Calculated properties

| Crystal | Space group | System | Method | Remark | Result |
|---|---|---|---|---|---|
| baddeleyite-type HfO2 | - | In_Hf-Ta_Hf complex, charge -1, spin 1/2, about C1 symmetry, nucleus: In with 7 O at 2.11 to 2.41 Å, part of the defect, 3.27 Å from the atom with the most spin | HSE06 hybrid DFT | the isotropic part lacks core polarization | indium-115 isotropic HFC constant 188 MHz; b(¹¹⁵In) (A∥ = a + 2b) 1.09 MHz |
| Ga_As near the interface of pseudomorphic Al0.25Ga0.75As on GaAs(001) | - | distance from interface 1 into GaAs = 0.9 Å, 4 bonds to Ga | r2SCAN meta-GGA | one site in one model; not converged with the cell's size; the same calculation in HSE06 missed its lab check | effective electron correlation energy, U_eff, of the defect in charge state 0 0.32 eV; effective electron correlation energy, U_eff, of the defect in charge state -1 0.37 eV |
| trigonal Cu2Al3 | P-3m1 | freestanding nanowire (growth direction [10-10], diameter 0.74 nm), 21-atom Al13Cu8 repeat unit, axial transport at 300 K | PBEsol on rescaled r2SCAN geometries | not checked against measurements; partly reconstructed from the ideal cut | ballistic Landauer conductance at μ − EF = -0.2 eV 2.68 G₀; ballistic Landauer conductance at μ − EF = -0.1 eV 3.34 G₀; ballistic Landauer conductance at μ − EF = +0.1 eV 2.25 G₀; ballistic Landauer conductance at μ − EF = +0.2 eV 2.56 G₀ |
| pristine Cu(111) | - | surface Cu atom (bonded to 9 Cu, and to Si of the adsorbate; level with the adsorbate-free surface's top heavy atom; Cu-Cu 2.49 to 2.59 Å, Cu-adsorbate Si 2.27 Å; one of 2 alike) beside intact adsorbed SiF2, surface coverage 1.14 nm⁻² | r2SCAN on r2SCAN+rVV10 geometries | - | initial-state Bader charge of Cu (no core hole) -0.17 e; q_Bader(Cu) with the core hole (hole charge included) 0.34 e |
| InGaZnO4 (amorphous, surface OH: 6.9 nm⁻²) | - | band of the antisymmetric deformation of SiH3 bonded to O (the lower in wavenumber of 2 such; one mode per cell) at the reacting site before the step O-SiH3* + H2O → O-SiH2(OH)* + H2 (earlier: SiH3(NiPr2) binds at O-H and loses NiPr2 as HNiPr2), simulation cell of 1.2 nm² | DFT (PBEsol) | not checked against measurements; one small patch, and a learned potential made the glass | IR band intensity per simulation cell (electric field along the surface normal) 0.1 km/mol |
| indium zinc oxide (amorphous, 1 In per 5 Zn) | - | Zn atom (bonded to 4 O; 3.60 Å from the defect) at an O vacancy (charge 0; the missing O was bonded to 1 In and 3 Zn; nearest metals Zn at 1.6 Å, Zn at 2.1 Å, Zn at 2.3 Å, In at 2.6 Å and Zn at 3.3 Å) | HSE06 on r2SCAN geometries | such values missed their lab check; a learned potential made the glass | ⁶⁷Zn quadrupole coupling constant (C_Q) 18.4 MHz |
| indium gallium oxide (amorphous, 3 In per 1 Ga) | - | O atom (bonded to 4 In; 3.05 Å from the defect) at an O vacancy with one H 2.3 Å away (charge -1; as H on metal; the missing O was bonded to 3 In; the metals nearest to the vacant site are In at 1.3 Å, In at 2.0 Å, In at 2.5 Å, In at 3.7 Å and In at 3.8 Å) | LAK on r2SCAN geometries | such values missed their lab check; a learned potential made the glass; the structure isn't a minimum in HSE06; it may ionize in a larger cell; metals trap two of the electrons, and in HSE06 such forms are almost never as stable as charge +1 | C_Q (e²qQ/h) of ¹⁷O 2.56 MHz |
| C on an inner site of N in free-standing monolayer MoSi2N4 | - | - | HSE06 hybrid DFT | - | lowest-energy charge state for a mid-gap Fermi level -1 e; highest thermodynamically stable charge state 0.00 e; lowest thermodynamically stable charge state -1 e |
| c-In2O3 | - | Os_In center, In site with O coordination number 6 and average bond distance 2.19 Å, supercell moment 2 μB for charge +3, 3 μB for charge +2, metastable atomic arrangement for charge +2 | r2SCAN meta-GGA | such values missed their lab check | Franck–Condon relaxation energy in charge state +3 after a vertical transition from charge state +2 0.78 eV; electron–phonon coupling strength (Huang–Rhys factor) in charge state +3, from the geometry of charge state +2 21; accepting-mode phonon energy ħΩ for charge state +3, along the +3/+2 configuration coordinate 32 meV; Franck–Condon relaxation energy in charge state +2 after a vertical transition from charge state +3 0.92 eV; electron–phonon coupling strength (Huang–Rhys factor) in charge state +2, from the geometry of charge state +3 24; accepting-mode phonon energy ħΩ for charge state +2, along the +3/+2 configuration coordinate 33 meV |
| a-In–Ga–Zn–O with cation ratio In:Ga:Zn = 3:2:1 | - | O atom (bonded to 1 In, 1 Ga and 1 Zn; 3.26 Å from the defect) at an O vacancy holding one H (charge +1; as H on metal; the missing O was bonded to 1 In, 1 Ga and 1 Zn; nearest metals Ga at 1.8 Å, Zn at 1.9 Å, In at 2.3 Å, Ga at 3.2 Å and Ga at 3.5 Å) | LAK on r2SCAN geometries | such values missed their lab check; a learned potential made the glass | C_Q (e²qQ/h) of ¹⁷O 3.61 MHz |
| elementary step SiH4(ads) + I(ads) → SiH3(ads) + HI(ads) on tetragonal MoSi2(112) (Si termination) precovered with 5.6 I nm⁻² | - | A = 1.24 nm² | r2SCAN+rVV10//rev-vdW-DF2 | not checked against measurements; the surface itself rearranges; the layer rearranges into a higher form than its reference, and a lower one may exist; the search may have missed a lower arrangement of the layer | reaction energy relative to isolated adsorbed species, without coadsorbate interactions 0.52 eV |
| amorphous In-Ga-Zn oxide (In:Ga:Zn = 2:3:1) | - | Ga atom (bonded to 4 O; 3.95 Å from the defect) at an O vacancy (charge +2; the missing O was bonded to 2 Ga and 1 Zn; nearest metals Ga at 2.0 Å, Zn at 2.1 Å, Zn at 2.7 Å, Ga at 3.2 Å and Ga at 3.2 Å) | LAK on r2SCAN geometries | such values missed their lab check; a learned potential made the glass; includes a lasting rearrangement of the glass | ⁷¹Ga C_Q -17.0 MHz |
| indium gallium oxide (amorphous, 1 In per 2 Ga) | - | O atom (bonded to 3 Ga; to 1 In and 2 Ga without the defect; 2.60 Å from the defect) at an O vacancy with two H 3.5 and 4.1 Å away (charge 0; as two H on metals; the missing O was bonded to 1 In and 2 Ga; the metals nearest to the vacant site are Ga at 2.0 Å, In at 2.0 Å, Ga at 2.3 Å, In at 3.0 Å and In at 3.5 Å) | HSE06 on r2SCAN geometries | such values missed their lab check; a learned potential made the glass | C_Q (e²qQ/h) of ¹⁷O 4.59 MHz |
| pre-reactive complex for gas-phase ligand exchange between ZrHF3 and AlH3 to form ZrH2F2 and AlH2F | - | multiplicity: singlet | ωB97M-V//ωB97X-D3(BJ) | not checked against measurements | H_rel (298 K, separated reactants as zero) -135.0 kJ mol⁻¹ |
| bare Ir(111) | - | C atom (bonded to H, C and Co, and to Ir of the surface) of intact adsorbed dicobalt hexacarbonyl tert-butylacetylene, coverage 0.63 per nm² | r2SCAN on r2SCAN+rVV10 geometries | partly dissociated, with a bond stretched by over 18%; at best metastable, as a reacted form is lower | initial-state Bader charge of C (no core hole) -0.29 e; q_Bader(C) with the core hole (hole charge included) -1.05 e; adsorbate's uptake of Bader electrons in response to core ionisation (overstates the charge transfer) 1.05 |
| cubic OsAl | Pm-3m | free-standing (100) slab, 0.75 nm thick,, atomic layers: 5, termination: Al on both faces | PBEsol + non-self-consistent spin-orbit coupling on rescaled r2SCAN geometries | - | N(EF) 0.257 states/(eV atom) |
| wurtzite ZnO | P63mc | Ag_Zn-Si_Zn complex, charge +2, C1 symmetry, local vibrational mode: the 4th highest of 4, mostly of atoms other than the defect's Si | r2SCAN meta-GGA | - | fractional contribution to the mode's kinetic energy from the largest contributor of 3 oxygen atoms 1.67 Å from the defect's silicon 0.30; proportion of the vibrational mode's kinetic energy carried by an O neighbour 1.67 Å away from the Si of the defect (2nd greatest share of 3 such neighbours) 0.28; mode kinetic energy fraction on O at 1.67 Å from the defect Si atom (3rd highest value among 3 such neighbors) 0.27; normalized kinetic energy distribution (KED) weight in the mode for a neighboring O atom 1.63 Å away from the defect's Si 0.11; fraction of the mode's kinetic energy localized on the defect's Si atom 0.03 |
| amorphous Al2O3 film with Mo(110) top and bottom electrodes and 6.2 × 10¹⁴ cm⁻² of extra oxygen | - | La on Mo's site (0.6 Å outside the electrode's outer plane; nearest its centre are La at 0.0 Å, O at 2.3 Å and O at 2.4 Å) in a stack | PBEsol on r2SCAN geometries | atoms' shifts narrowly missed their lab check; one small model of the interface; the stack has a lower, rebuilt form | defect-induced Mo 3d BE shift in the initial-state approximation (one atom, 3.1 Å from the defect center) -0.15 eV; defect-induced Al 2p BE shift in the initial-state approximation (one atom, 3.2 Å from the defect center) 0.02 eV; average initial-state Mo 3d BE shift due to the defect for 2 atoms 3.2 Å from its center -0.07 eV; defect-induced O 1s BE shift in the initial-state approximation (one atom, 3.3 Å from the defect center) 0.06 eV; defect-induced Mo 3d BE shift in the initial-state approximation (one atom, 3.3 Å from the defect center) -0.06 eV; defect-induced Al 2p BE shift in the initial-state approximation (one atom, 3.4 Å from the defect center) 0.01 eV |
| surface reaction SiBrI3* → SiI3* + Br* over ZrSi2(021), Si-terminated, axes c < a < b | - | - | rev-vdW-DF2 | not checked against measurements; an adsorbed state has a lower form, perhaps behind a barrier | reaction energy relative to isolated adsorbed species, without coadsorbate interactions -1.67 eV |
| indium gallium oxide (amorphous, 2 In per 1 Ga) | - | O atom (bonded to 4 In at 2.12 to 2.39 Å), melt-quench model no. 3, without defects | r2SCAN with semicore states | such values missed their lab check; a learned potential made the glass | C_Q (e²qQ/h) of ¹⁷O -3.23 MHz |
| indium gallium oxide (amorphous, 1 In per 5 Ga) | - | O atom (bonded to 2 In and 1 Ga; 3.21 Å from the defect) at interstitial H (charge +1; as a hydroxyl; nearest metals Ga at 2.5 Å, Ga at 2.6 Å, In at 2.8 Å, Ga at 2.8 Å and Ga at 2.8 Å) | r2SCAN meta-GGA | not checked against measurements; a learned potential made the glass; includes a lasting rearrangement of the glass; without the cell's charged background, about 0.2 eV higher per unit of positive charge; with the core hole its sign may differ | initial-state chemical shift of the O 1s binding energy from its mean in the defect-free film -0.54 eV; initial-state oxygen 1s core-electron binding energy minus that of the same atom without the defect -0.26 eV |
| zircon-type HfSiO4 | - | La_Hf-H_i complex, charge +2, spin 1, about C1 symmetry, nucleus: O with 1 Si at 1.64 Å and 1 Hf at 2.07 Å, 6.67 Å from the atom with the most spin | r2SCAN on HSE06 geometries | the defect's images may have set the spin's place; in a test radical the isotropic part was over 25% off the all-electron value | ¹⁷O A_iso -42.7 MHz; axial component of the ¹⁷O hyperfine tensor, (A∥ − A_iso)/2 -39.6 MHz |
| the reaction MoN(PF3)* → MoN* + PF3* on Mo/N-terminated β-Mo2N(001) | - | - | optB88-vdW//rev-vdW-DF2 | this method puts whole depositions too far uphill; a ligand is bound by another atom than usual | reaction energy relative to isolated adsorbed species, without coadsorbate interactions 0.11 eV |
| vertically stacked bilayer of ZrSSe over SnS2 (ZrSSe ordered S-Zr-Se from below) in AbC BcA stacking | - | sites labeled bottom to top, uppercase for anions and lowercase for cations, strained to the same lattice parameter | r2SCAN+rVV10 | not checked against measurements | ΔE relative to AbC AbC stacking 14.25 meV per unit cell; interlayer distance between facing atomic planes 3.114 angstrom; ΔV (top vacuum − bottom vacuum) 0.4 mV; interlayer shear mode frequency in the rigid-layer approximation 14.0 cm^-1; layer-breathing phonon frequency with the layers treated as rigid 32.5 cm^-1; areal density of electrons transferred from the bottom to the top layer -1.46 ×10¹² cm⁻² |
| cubic PtAl2 | Fm-3m | free-standing (110) slab, 1.25 nm thick,, decomposed using atomic-sphere projections, conduction along [1-10] at 300 K, film of 6 atomic planes | r2SCAN meta-GGA | - | layer-resolved ballistic conductance fraction (layer 1 from the top, mixed Al–Pt plane) 16.3 %; layer-resolved ballistic conductance fraction (layer 2 from the top, mixed Al–Pt plane) 17.2 %; layer-resolved ballistic conductance fraction (layer 3 from the top, mixed Al–Pt plane) 16.5 % |
| gas-phase proton-transfer reaction SiH2ClCH3 + H2 → SiH3Cl + CH4 | - | - | ωB97M-V//ωB97X-D3(BJ) | this method missed its lab check on activation energies | enthalpy of the singlet transition state relative to the separated reactants at 298 K 276.0 kJ mol⁻¹ |
| pristine β-Si3N4(0001) | - | N atom (bonded to 2 H and N, and to Si of the surface; donating 2 H bonds to N) of intact adsorbed N2H4, surface coverage 0.67 nm⁻² | HSE06 ΔSCF on r2SCAN+rVV10 geometries | not checked against measurements; the surface is metastable, as it has a lower form | N 1s core-level shift with respect to N bound to 2 H and another N in gaseous N2H4 0.91 eV |
| pristine Ta(110) | - | reacted AsH3 (split into As (on Ta) and 3 × H (on Ta)), surface coverage 0.81 nm⁻² | r2SCAN on r2SCAN+rVV10 geometries | other products may be lower | work function (WF) of the surface with the adsorbed species 4.90 eV |
| aqueous cleavage of the Si-O bond of Si(OSi(OH)3)2F-OSi(OH)3 (a cluster model of SiO2) by OH⁻ | - | extra explicit waters: 3, etchant: 1 M, mechanism: associative | LC-ωPBE-D3(BJ)/SMD//B3LYP-D4 | this method missed its lab check; no saddle was found, so a constrained structure stands in for it | ΔG‡(TS1) vs. separated reactants (Si–O formation, 25 °C) 9.6 kJ mol⁻¹ |
| ordered Hf0.5Zr0.5O2 | Pc | Si_Hf-Ta_Hf complex, polar orthorhombic phase, alternating Hf/Zr (001) layers, charge state -1 | r2SCAN meta-GGA | - | Bader charge on a single O atom at 2.8 Å from the defect centre -1.33 e; Bader charge on a single O atom at 3.2 Å from the defect centre -1.29 e; Bader charge on a single O atom at 3.3 Å from the defect centre -1.28 e; Bader charge on a single O atom at 3.5 Å from the defect centre -1.31 e; q_Bader(O) for one atom 3.6 Å from the defect center (lower of 2 distinct values at this distance) -1.49 e; net Bader charge of one oxygen atom located 3.6 Å from the center of the defect, for the higher-valued of 2 kinds of site there -1.27 e |
| protonolysis reaction Al(CH3)3 + CH3C(O)OH → Al(CH3C(O)O)(CH3)2 + CH4 in the gas phase | - | - | CCSD(T)//ωB97X-D3(BJ) | - | ΔH_rxn at 298 K -225.1 kJ mol⁻¹ |
| otherwise H-terminated Ge(001)-(2×1) | - | reaction SnCl2(g) → SnCl2* (addition to dangling bonds; the Sn atom bridges the two sites) at the two atoms of one dimer (bare Ge and bare Ge), surface supercell of 2.56 nm² | r2SCAN+rVV10 | - | TS bond distance Sn-Ge, shorter of the two bonds formed in the reaction 2.78 angstrom; TS bond distance Sn-Ge, longer of the two bonds formed in the reaction 3.23 angstrom; lower bound on the TS imaginary frequency 40 cm^-1 |